Within r²SCAN+rVV10 with HSE06 band edges, monolayer SnSe on VSe2 (remark: this method failed a lab check: a barrier's change between two contacts, against spectra) is found to have an electron barrier of 1.424 eV and a hole barrier of 0.121 eV.